Simulation summary

According to DFT-LDA, CaIn3 in Pm-3m has a V/N of 24 Å3/atom.

At the DFT (r2SCAN) level, Sr5MgSe4S2 in C2/m shows a V/N of 28 Å3/atom.